DFT results

cubic germanium (Ge) (space group #227), 30° Shockley partial dislocation with an B interstitial, Burgers vector 1/6⟨112⟩, line along ⟨110⟩, glide plane (111), core structure: glide set, with its core atoms paired along the line, one defect per 16.1 Å of line by HSE06 on r2SCAN geometries (remark: not checked against measurements; an electronic state is unsure) → thermodynamically stable defect charge state at the core, midgap Fermi level -1 e, thermodynamically stable defect charge state in bulk, midgap Fermi level 1 e, +1/-1 charge-state transition energy in the bulk crystal, away from the dislocation, referenced to the bulk valence band edge 0.51 eV
amorphous Zr2Al2O7 with one added Ag atom, Fermi level in the centre of the gap by DD-PBE0 on r2SCAN geometries (remark: not checked against measurements; a learned potential made the glass) → preferred charge state 1 e
SiC (space group P63mc), C on Si's site at the C core of the basal 90° Shockley partial, 4H polytype, Burgers vector 1/3⟨1-100⟩, line along ⟨11-20⟩, glide plane (0001), core structure: glide set, with the single-period reconstruction, one defect per 12.3 Å of line by HSE06 on r2SCAN geometries (remark: not checked against measurements) → thermodynamically stable defect charge state at the core, midgap Fermi level 0.00 e, thermodynamically stable defect charge state in bulk, midgap Fermi level 0.00 e, charge transition level ε(+2/0) at the dislocation core, relative to the bulk VBM 0.56 eV
interstitial Sc in a-SiN:H with 20 at.% H, Fermi level in the centre of the gap by r2SCAN meta-GGA (remark: not checked against measurements; the glass is a bond-switching model; the guest binds to a flaw of the glass in some cells) → preferred charge state 1 e
an extra Be atom in fluorosilicate glass (SiOF) with 7% F, Fermi level at mid-gap by r2SCAN+rVV10 on r2SCAN geometries (remark: not checked against measurements; the glass is a bond-switching model; no lower charge was tried) → preferred charge state 0.00 e
cubic indium monophosphide (InP) (space group #216), In-site Ti at the 30° P-core Shockley partial, Burgers vector 1/6⟨112⟩, line along ⟨110⟩, glide plane (111), core structure: glide set, with its core atoms paired along the line, one defect per 16.7 Å of line by HSE06 on r2SCAN geometries (remark: not checked against measurements) → thermodynamically stable defect charge state at the core, midgap Fermi level 0.00 e, thermodynamically stable defect charge state in bulk, midgap Fermi level 0.00 e, charge transition level ε(0/-1) at the dislocation core, relative to the bulk VBM 1.16 eV, +1/0 charge-state transition energy in the bulk crystal, away from the dislocation, referenced to the bulk valence band edge 0.59 eV
GaAs (space group F-43m), N on As's site at the As core of the 30° Shockley partial, Burgers vector 1/6⟨112⟩, line along ⟨110⟩, glide plane (111), core structure: glide set, with its core atoms paired along the line, one defect per 16.0 Å of line by HSE06 on r2SCAN geometries (remark: not checked against measurements) → thermodynamically stable defect charge state at the core, midgap Fermi level -2 e, thermodynamically stable defect charge state in bulk, midgap Fermi level 0.00 e
amorphous Sc2O3 with one added Mo atom, Fermi level in the centre of the gap by PBEsol on r2SCAN geometries (remark: not checked against measurements; a learned potential made the glass) → preferred charge state 4 e
amorphous HfO2 with one added Hf atom, Fermi level in the centre of the gap by r2SCAN meta-GGA (remark: not checked against measurements; a learned potential made the glass) → preferred charge state 4 e
cubic elemental silicon (Si) (space group #227), Au interstitial at the perfect screw (0°) dislocation, Burgers vector 1/2⟨110⟩, line along ⟨110⟩, core structure: glide set, reconstructed with a double period, one defect per 15.4 Å of line by HSE06 on r2SCAN geometries (remark: not checked against measurements) → thermodynamically stable defect charge state at the core, midgap Fermi level 1 e, thermodynamically stable defect charge state in bulk, midgap Fermi level 1 e, charge transition level ε(+1/-1) at the dislocation core, relative to the bulk VBM 0.70 eV, +1/-1 charge-state transition energy in the bulk crystal, away from the dislocation, referenced to the bulk valence band edge 0.95 eV
amorphous SnO2 with one added K atom, Fermi level in the centre of the gap by DD-PBE0 on r2SCAN geometries (remark: not checked against measurements; a learned potential made the glass) → preferred charge state 1 e
an extra Mg atom in borophosphosilicate glass with three B and two P to 14 Si, Fermi level at mid-gap by r2SCAN meta-GGA (remark: not checked against measurements; the glass is a bond-switching model; no lower charge was tried) → preferred charge state 0.00 e